Compound & Space group & Case & Theory & Remark & Result \\
\hline
a-InZnO (In:Zn = 1:5) & - & Zn atom (bonded to 4 O at 1.95 to 2.06 Å), melt-quench model no. 5, without defects & LAK on r2SCAN geometries & such values missed their lab check; a learned potential made the glass & quadrupole coupling C_Q of ⁶⁷Zn 18.2 MHz \\
4H-SiC & P63mc & H(i)–S(C), C_k site, net magnetic moment 0 μB when the charge is +3 and 1 μB when it is +2 & DD-r2SCAN & it has rearranged away from the named sites; one charge is never the lowest (negative U); the pair isn't bound at some charges & mass-weighted displacement ΔQ between the charge states (+3/+2) 1.72 amu^½ Å; largest displacement of an atom between the charge states (+3/+2) 1.04 Å \\
the aqueous cleavage of the Zn-O bond of Zn(OH)(H2O)2-OGa(OH)2(H2O) (a cluster model of an oxide of In, Ga, Zn or Sn, such as IGZO or ITO) by H2O2 (keeping its O-O bond) & - & 3 further explicit waters, etchant at 1 mol/L, a path on which the metal first binds the new group & ωB97M-V/C-PCM//B3LYP-D4 & this method missed its lab check; includes the metal's uptake of water; the metal may hold too few waters; forms with a further bridge, which can be much lower, were left out & Gibbs energy of the reactant complex relative to the separated reactants (25 °C) -20.5 kJ/mol; Gibbs energy of the product complex relative to the separated reactants (25 °C) -1.3 kJ/mol \\
zincblende GaP & F-43m & Ga(i), spin-polarized, total moment 0 μB at charge state +3 and 1 μB at charge state +2 & DD-r2SCAN & - & mass-weighted displacement ΔQ between the charge states (+3/+2) 1.02 amu^½ Å; largest displacement of an atom between the charge states (+3/+2) 0.05 Å \\
gas-phase dissociative ionization e⁻ + In(MeCp)Me → In(MeCp) + CH3⁺ + 2 e⁻ & - & - & CCSD(T)//ωB97X-D3(BJ) & not checked against measurements & thermochemical threshold energy at 0 K 9.99 eV \\
O vacancy near the interface of SiO2 on polar GaN surfaces & - & 3.0 Å into the amorphous SiO2 from interface 1, the Ga face, (0001), of GaN against SiO2, total charge 0, reaction: among the atoms of Si-Si + a free H atom, a step that breaks Ga-O and forms Si-H & HISS & one path at one site in one model; the start was held apart, and is no minimum; not checked against measurements & energy of the initial state relative to the neutral site alone and a free H atom -1.04 eV \\
gas-phase abstraction reaction Al(CH3CH(CH3)O)(CH3)2 + O → Al(CH3CH(CH2)O)(CH3)2 + OH & - & - & PBE0-D3(BJ)//ωB97X-D3(BJ) & - & reaction enthalpy at 298 K -8.5 kJ/mol \\
α-Ti & P63/mmc & Ni migration by the vacancy mechanism, path: the lowest for long-range travel within one plane, on Ti's site, paired with a vacancy of Ti & PBEsol & a rival form or path lies close; this method missed its lab check & lowest principal value of the saddle's elastic dipole less the ground state's orientation average (positive if it expands the crystal) 0.3 eV; middle principal value of the saddle's elastic dipole less the ground state's orientation average (positive if it expands the crystal) 1.3 eV; highest principal value of the saddle's elastic dipole less the ground state's orientation average (positive if it expands the crystal) 4.7 eV \\
ZrF4 bulk phase & C2/c & etch reaction ZrF4(s) + 2 NMe3(g) → ZrF4(NMe3)2(g) & HSE06-D3(BJ)//r2SCAN+rVV10 & only r2SCAN+rVV10 has a lab check's verdict & overall reaction energy per atom removed 0.33 eV \\
C & Fd-3m & Ni(C), charge -1, spin 3/2, about Td symmetry, nucleus: C with 3 C at 1.50 Å and 1 Ni at 1.77 Å, 1.77 Å from the atom with the most spin, mean of 4 alike & HSE06 & - & isotropic ¹³C hyperfine coupling a 14.5 MHz; axial ¹³C hyperfine coupling b (A∥ = a + 2b) 10.5 MHz; net spin on the atom (in its Voronoi cell) 0.245 electrons; net s spin on the atom (in its PAW sphere) 0.011 electrons; net p spin on the atom (in its PAW sphere) 0.151 electrons \\
reaction AlH(Cp)* → Al(Cp)* + H* on Al/Ru-terminated RuAl(110) & - & - & r2SCAN+rVV10//rev-vdW-DF2 & the same calculation in rev-vdW-DF2 missed its lab check; an adsorbate's ring lies on the surface, and has nearly left its metal; the slab's lower magnetic state isn't used; the top lies below the separated reactants or products & activation barrier from the adsorbed reactant 0.03 eV \\
gas-phase dissociative ionization e⁻ + Zr(OMe)4(SMe2) → Zr(OMe)4⁺ + Me2S + 2 e⁻ & - & - & ωB97M-V//ωB97X-D3(BJ) & not checked against measurements & thermochemical threshold energy at 0 K 9.38 eV \\